DFT results

* RbCdAs (space group P4/nmm): r2SCAN+rVV10 energy to give off solid Cd 0.47 eV per Cd atom